[TM] orthorhombic Ag2FeSnS4 (Pmn21) (remark: not the ground state): magnetic moment = 0.50 μB per atom
[GFN1-xTB (tight binding)] monoclinic ZrSe3 (P21/m): calculated gap between filled and empty levels = 0.163 eV
[DFT (r2SCAN)] tetragonal NaLiPo (P4/nmm), Cd-on-Li substitution (CdLi), site fraction 1/8: substitution energy = 2.21 eV
[DSH] HgZn2S2Se (R3m), neutral Zn-on-Hg antisite, 24-atom cell: calculated widest gap near the Fermi level = 1.620 eV, calculated gap between filled and empty levels = 1.620 eV
[SCAN] CoS2 (Pa-3): magnetic moment = 0.33 μB per atom; vs lab value: saturation moment per atom 0.3 μB (pyrite)
[HSE06+D3(BJ)] tetragonal Nb2S (P4/nmm): calculated band gap = 0.00 eV
[hybrid DFT (HSE06)] rhombohedral La2RhSe (R-3m), Cl-on-Se substitution (ClSe), site fraction 1/7: density of states within about 0.4 eV of the Fermi level = 0.462 states/eV per atom
[WC] Sc2AsSb (P4/mmm), (110) surface, 11.2 Å film: density of states within about 0.2 eV of the Fermi level = 0.101 states/eV per atom
[r²SCAN+SOC] SrPd2Ga3 (P6/mmm): density of states within about 0.4 eV of the Fermi level = 0.480 states/eV per atom
[MS-B86bl] (1 0 0)-oriented tetragonal Sr2SnSb2 surface (P4/mbm), thickness t = 4.1 Å: density of states within about 0.2 eV of the Fermi level = 1.281 states/eV per atom
[HISS] Mg2LaAs2, (10-11)-oriented film, approximately 10 Å thick, indexed in the ordered unit cell, with Sb on the outermost As sites: density of states within about 0.2 eV of the Fermi level = 0.411 states/eV per atom
[DFT (r2SCAN)] Sc3Rh2Al (P4/mmm) (remark: doubtful): density of states within about 0.2 eV of the Fermi level = 0.408 states/eV per atom
[vdW-DF-cx] hexagonal ZrTa2NbN4 (P-6m2), neutral interstitial H (H_i), 32 atoms per supercell: density of states within about 0.4 eV of the Fermi level = 0.245 states/eV per atom
[DFT (r2SCAN)] tetragonal MgIr4 (I4/m): formation energy = -0.15 eV per atom
[DFT (PBEsol)] (11-20)-oriented hexagonal SmPdP surface (P63/mmc), thickness t = 8.3 Å: density of states within about 0.2 eV of the Fermi level = 2.942 states/eV per atom, spin polarisation near the Fermi level = 87.69 %, largest spin moment on one atom = 5.501 μB
[revM11] cubic CdO2: calculated widest gap near the Fermi level = 9.030 eV, calculated gap between filled and empty levels = 9.030 eV
[DFT (r2SCAN)] MgSn4ZnO6, neutral Sn vacancy (site 1 of 4) in a sheet, 36-atom cell (remark: doubtful): electron affinity = 4.37 eV
[DFT (r2SCAN)] tetragonal ZrIn2Al (I4/mmm): volume = 20.6 Å³ per atom
[DFT (PBEsol)] rhombohedral InGaAl3P5 (R3m): hole mass (harmonic mean over directions) = 0.327 m_e
[PET-OMAD-S (machine-learned potential)] (1 0 1)-oriented tetragonal Ca5Au4In surface (P4/mmm), thickness t = 10.5 Å: surface energy = 0.91 J/m²
[DFT (r2SCAN)] rhombohedral Ta3TiV6Cu2 (R3m): volume = 14.5 Å³ per atom
[hybrid DFT (HSE06)] Be2SnGeP4 (I-4), (100) surface, 7.9 Å film (remark: doubtful: it includes the strain energy of another functional's geometry): surface energy = 1.20 J/m²
[DFT (PBEsol)] monoclinic AlTaO4 (P21): formation energy = -2.95 eV per atom
[PBEsol+DMFT] (11-20)-oriented hexagonal LaNiSb surface (P63/mmc), thickness t = 8.7 Å: largest lasting moment of a d shell in the paramagnet = 0.051 μB, largest instantaneous moment of a d shell = 0.968 μB